Calculated properties

[r2SCAN] BaHo2NiO5 (space group P4/mbm, No. 127): K0 = 162 GPa
[r2SCAN] AcBO3 (space group P21/m, No. 11): K0 = 101 GPa
[r2SCAN] Ni2GaSb2 (space group P-3m1): K0 = 39 GPa
[r2SCAN] NaCl-type BrTl: K0 = 19 GPa; vs measured: BrTl (Pm-3m): bulk modulus 22.5 GPa
[r2SCAN] Ba2YVO6 (space group Fm-3m): K0 = 152 GPa
[r2SCAN] BeLi2O2 (space group I-42d, No. 122): K0 = 109 GPa
[r2SCAN] AlSiZr (space group I41/amd, No. 141): K0 = 116 GPa
[r2SCAN] Ga2Ir (space group Fm-3m, No. 225): K0 = 153 GPa
[r2SCAN] Rh2O3 (space group Pbcn): K0 = 263 GPa
[r2SCAN+rVV10] La5P4Se (space group Immm, No. 71): K0 = 78 GPa
[r2SCAN] GaSbZr (space group P4/nmm, No. 129): K0 = 92 GPa
[r2SCAN] rutile TiO2 (space group P42/mnm): K0 = 235 GPa; vs measured: bulk modulus 206 GPa (rutile)